DFT results

Task: estimate the r2SCAN result for Au6Cu3In4Pd3 in Fmmm.
Answer: cell volume per atom 16.7 Å3/atom

Task: estimate the PBEsol result for Ga replacing In (GaIn) in InLa2Pt2 in P4/mbm (1 of 6 replaced).
Answer: substitution energy E_sub 0.28 eV

Q: What does MS2 give for FeMn3Mo2 in R-3m?
A: The magnetic moment is 0.38 μB per atom.

Q: What does HSE06 give for the (110) surface of Ag3RhZn4 in P4/mmm (10.8 Å thick film)?
A: The WF is 4.48 eV.

Q: What does r2SCAN+rVV10 give for a neutral Pt antisite on the Ga site (PtGa) in GaNiPt2 in P4/mmm (32-atom supercell, referenced to the pure elements)?
A: The E_f is 1.41 eV.

Q: What does LDA give for the (100) surface of Sc2Mn2CSi2 in I4/mmm (9.4 Å film)?
A: The calculated band gap is 0.00 eV.

Q: What does PET-OMat-S (machine-learned potential) give for Ag3AuPd4V4 in C2?
A: The VRH shear modulus G is 60.74 GPa, the Young's modulus (Voigt–Reuss–Hill average) is 159.0 GPa, the highest Gamma-point phonon wavenumber of the calculated cell is 226.5 cm⁻¹, the VPdAu–VPdAg mixing energy (C2/c endmembers as reference) is -2.011 meV atom⁻¹, the isotropic Poisson ratio (VRH) is 0.309 and the longitudinal sound velocity v_l (polycrystalline) is 4.578 km/s.

Task: estimate the DD-RSH-CAM result for a neutral O monovacancy (VO) (site 3 of 3) in NiO3Si in C2/c (supercell size: 40 atoms).
Answer: calculated largest energy gap near the Fermi level 6.175 eV, calculated occupied-unoccupied gap 6.175 eV, total spin magnetic moment of the cell 16 μ_B and maximum spin magnetic moment on a single atom 1.862 μ_B